Calculated properties

At the r²SCAN level, La2W3Si4 (space group P2_1/c) shows a free-carrier plasma frequency of 2.23 eV, an rms electron group velocity at EF of 3.07 ×10⁵ m/s, a ρλ of 33.4 ×10⁻¹⁶ Ω m², a minimum plasma frequency of 1.57 eV, a largest principal value of ωp of 2.65 eV and a resistivity–mean free path product along the best axis of 24.8 ×10⁻¹⁶ Ω m².
According to r²SCAN, Nb2V3W2 (space group C2/m) has a free-carrier plasma frequency of 5.17 eV, an rms electron group velocity at EF of 3.79 ×10⁵ m/s, a ρλ of 7.81 ×10⁻¹⁶ Ω m², a minimum plasma frequency of 4.77 eV, a largest principal value of ωp of 5.71 eV and a resistivity–mean free path product along the best axis of 6.49 ×10⁻¹⁶ Ω m².
At the r²SCAN level, Y2Fe2Ga2C (space group C2/m) shows a free-carrier plasma frequency of 2.52 eV, an rms electron group velocity at EF of 2.68 ×10⁵ m/s, a ρλ of 22.6 ×10⁻¹⁶ Ω m², a minimum plasma frequency of 1.45 eV, a largest principal value of ωp of 3.42 eV and a resistivity–mean free path product along the best axis of 13.4 ×10⁻¹⁶ Ω m².
At the r²SCAN level, Y5Rh2Pd (space group I4/mcm) shows a free-carrier plasma frequency of 2.12 eV, an rms electron group velocity at EF of 2.18 ×10⁵ m/s, a ρλ of 26.0 ×10⁻¹⁶ Ω m², a minimum plasma frequency of 1.92 eV, a largest principal value of ωp of 2.22 eV and a resistivity–mean free path product along the best axis of 24.0 ×10⁻¹⁶ Ω m².